formula, symmetry, system, functional, remark, average electron effective mass [m_e], expt.
Mg4HgS5, R-3m, -, vdW-DF, -, 0.38, -
Li₁₂As₂BiP, Imm2, "ε = -3.6% along [010], all other strain components zero", AK13, -, 0.36, -
SnHg3S4, P-43m, +1% biaxial strain in the (001) plane, DFT (PBEsol), doubtful: the gap is so narrow that the bands may be inverted, 0.29, -
chalcopyrite silver selenogallate, -, strained +2.25% in shear between [110] and [001], DFT (PBEsol), doubtful: the gap is so narrow that the bands may be inverted, 0.04, -
ordered NaTaSe₁.₅S₀.₅, P3m1, ε_biax = +2% in the (0001) plane, hybrid DFT (HSE06), -, 0.51, -
C₈H₁₂O₄, P1̄, pressure: 4 GPa, HSE06+D3(BJ), -, 3.29, -
C₁₈H₁₀Cl₂O₂Se₂, P2₁/c, -, rVV10, -, 2.02, -
NaZrPO₅, C2/c, -, DFT (r2SCAN), -, 1.45, -
InCu3Se2, C2/m, -, DFT (r2SCAN), doubtful: the gap is so narrow that the bands may be inverted, 0.36, -
Na₂ScPSe₂S₂, P2/m, -, DFT (PBEsol), -, 0.25, -
HgAlNO, Pmma, -, hybrid DFT (HSE06), -, 0.57, -
alpha-zinc pyrovanadate, -, pressure: 4.5 GPa, DFT (r2SCAN), -, 1.45, -
ordered LaTa₀.₅Nb₀.₅O₄, Pnc2, pressure: 12 GPa, DFT (PBEsol), doubtful, 2.42, -
Ba6SbP5, P31m, -, DFT (r2SCAN), -, 0.37, -
neon, Fm3̄m, pressure: 4.5 GPa, TM, -, 0.71, "Ne (solid, Fm-3m) at ambient pressure: electron mass 0.5 m_e (from Wannier series of methyl iodide impurity, impurity absorption spectra)"
C₄OS₅, Pc, pressure: 2 GPa, vdW-DF-cx, -, 1.51, -
Al₅PBi₂Sb₂, I4̄m2, -, DFT (PBEsol), -, 0.05, -
zinc telluride, Pnma, pressure: 0.5 GPa, DFT (PBEsol), -, 0.21, ZnTe (F-43m) at ambient pressure: electron mass 0.12 m_e (average weighted mass)
Hg₂Zn₅O₇, I4̄m2, -, hybrid DFT (HSE06), -, 0.17, -
CdPtF6, P-31c, -, hybrid DFT (HSE06), -, 1.41, -
C₆H₈N₈O₈, C2/m, pressure: 1.5 GPa, rVV10, -, 1.37, -
C₆Al₂Cl₁₀N₂S₄, P1̄, pressure: 0.5 GPa, HSE06+D3, -, 2.45, -
B₆As₅Sb, Pm, "(100) in-plane biaxial strain of -3%, no out-of-plane cell relaxation", TASK, -, 0.29, -
Ba₃ZnO₄, Amm2, -, DFT (PBEsol), -, 0.43, -